{"compound": "Ag-for-Si substitution at the (112)[1-10] symmetric tilt grain boundary in MoSi2 with the C11b structure", "system": "Γ = 1/0.82 atoms/nm²", "method": "PBEsol", "remark": "not checked against measurements; the solute relaxes over 1 Å off that site", "minimum segregation energy over all sites, relative to a substitutional site in bulk MoSi2 (negative if bound) [eV]": -0.89}